Computed values

At the HSE06 level, the (0 0 1) face of Ba2AgTeO6 (I4/m) (top layer a half-occupied layer of Ba, then O, from the bulk band edges) shows an ionization potential of 4.3 eV. At the r2SCAN+rVV10 level, the (1 0 0) face of MgTe (F-43m) (top layer a half-occupied layer of Mg, then Te, from the bulk band edges) shows an ionization potential of 7.2 eV. According to HSE06, the (213) surface of PrPS4 (I41/acd) (ending in S (out of PS) over 2 S (out of Pr2S2), S (out of 3 S), 2 S (out of 3 S), 2 Pr (out of Pr2S2), P (out of PS) and P3S3, from the bulk band edges) (remark: 4f levels left out) has an ionization potential of 7.2 eV. According to r2SCAN+rVV10, the (11-26) face of BiSiTe3 (P-31m) (top layer 1.5 Te (out of BiSiTe3), then Si0.5Te1.5 (out of BiSiTe3), BiSi0.5Te1.5 (out of BiSiTe3), BiSiTe1.5 (out of BiSiTe3) and BiSiTe3, from the bulk band edges) has an ionization potential of 5.2 eV. At the HSE06 level, the (0 1 0) face of La2ZnO4 (C2/m) (top layer La2ZnO4, then La2ZnO4, from the bulk band edges) shows an ionization potential of 5.2 eV. According to HSE06, the (01-15) surface of SmCuO2 (R-3m) (ending in half a plane of Cu over SmO2, from the bulk band edges) (remark: 4f levels left out) has an ionization potential of 5.1 eV. According to HSE06, the (0 0 1) face of IrF4 (Fdd2) (top layer IrF2, then 2 F, from the bulk band edges) has an ionization potential of 7.3 eV. At the r2SCAN level, the (0 0 1) face of ordered Ba0.5Ca0.5O2 (P-1) (top layer CaO2, then O, from the bulk band edges) shows an ionization potential of 3.7 eV.